Q: What does HSE06 give for Rh5Pt (space group Cmmm)?
A: The enthalpy of formation is 0.0 eV atom⁻¹.

Task: estimate the optB88-vdW+SOC result for Ti$_{5}$Ru$_{6}$Al (space group No. 71).
Answer: density of states within about 0.4 eV of the Fermi energy 0.338 states/eV per atom

Q: What does HSE06 give for CS$_{2}$ (space group No. 136) (under 1.5 GPa) (remark: doubtful)?
A: The hole eff. mass (directional harmonic avg.) is 0.769 mₑ.

Task: estimate the rSCAN result for Sr$_{2}$CN$_{2}$F$_{2}$ (space group No. 164).
Answer: effective mass of electrons 0.61 mₑ

Task: estimate the PET-OMat-S (machine-learned potential) result for NbCr$_{3}$C$_{4}$ (space group No. 221) (-1% (001) biaxial strain).
Answer: V/N 9 Å^3/atom

Q: What does r²SCAN give for Sc$_{5}$RhPd$_{4}$ (space group No. 123) ((100) biaxial strain, ε$_{∥}$ = +2%, ε$_{⊥}$ = 0)?
A: The density of states within about 0.2 eV of the Fermi energy is 0.590 states/eV per atom and the average in-plane stress (tensile positive) is 5.178 GPa.

Q: What does optPBE-vdW give for Y$_{3}$MnAl$_{3}$Sn$_{2}$ (space group No. 189)?
A: The total magnetic moment per atom is 0.2 μB/atom.

Task: estimate the r²SCAN result for Ti$_{4}$Pd$_{3}$Au (space group No. 6) (same cell size and shape as Zr$_{4}$Pd$_{3}$Au).
Answer: density of states within about 0.2 eV of the Fermi energy 1.126 states/eV per atom

Task: estimate the LDA (VWN) result for Mo$_{4}$W$_{5}$ (space group No. 164).
Answer: density of states within about 0.2 eV of the Fermi energy 0.526 states/eV per atom

Task: estimate the r²SCAN result for LiAlPb$_{2}$O$_{6}$ (space group No. 162).
Answer: enthalpy of formation -1.6 eV atom⁻¹

Q: What does PET-OMAD-S+D3(BJ) (machine-learned potential) give for Sc$_{6}$YInAl$_{4}$N$_{12}$ (space group No. 8)?
A: The lowest ω$_{opt}$(Γ) (< 0 if imaginary) is 61.49 1/cm.

Task: estimate the rigid-ion Morse (force field) result for SrO (space group No. 194).
Answer: isotropic shear modulus μ (Hill approximation) 13.61 GPa, polycrystalline Young's modulus (Hill) 37.81 GPa, energy relative to the rock-salt phase 152.3 meV/atom, Poisson's ratio (Voigt–Reuss–Hill average) 0.389, longitudinal wave velocity of the polycrystalline aggregate 4.276 km/s and speed of sound (shear waves, polycrystal) 1.822 km/s
Measurements on SrO (Fm-3m) find a Young's modulus of 146.9 GPa (240 K, Hill average of single-crystal elastic constants), a Poisson's ratio of 0.21 and a longitudinal speed of sound of 5.761 km/s (240 K, Hill average of single-crystal elastic constants). Measurements on SrO (cubic, Fm-3m) find a shear modulus of 59 GPa (polycrystal, 293 K). Measurements on SrO (rock salt, Fm-3m) find a transverse speed of sound of 3.435 km/s (single crystal, 298 K, Hill average from single-crystal constants, ultrasonic pulse).

Task: estimate the r²SCAN result for Cu$_{4}$Ag$_{3}$Sn$_{3}$ (space group No. 156) (-3% (0001) biaxial strain).
Answer: cell length a 4.066 Å, c-axis lattice parameter 12.77 Å, density 8.484 g/cc, average nearest-neighbor distance 2.570 Å, shortest Cu–X distance (X in the first shell) 2.469 Å and maximum first-shell Cu–neighbour separation r$_{max}$ 2.796 Å

Q: What does LDA give for Mo$_{3}$WTe$_{8}$ (space group No. 44) (remark: doubtful: it includes the strain energy of another functional's geometry)?
A: The enthalpy of formation is -0.2 eV atom⁻¹.

Task: estimate the r²SCAN result for Y$_{2}$CuAgSe$_{4}$ (space group No. 6) (+2.4% (001) biaxial strain).
Answer: V/N 25 Å^3/atom

Q: What does r2SCAN50 give for InGaB$_{2}$As$_{4}$ (space group No. 1) (+1.5% (001) biaxial strain)?
A: The calculated band gap E$_{g}$ is 2.8 eV.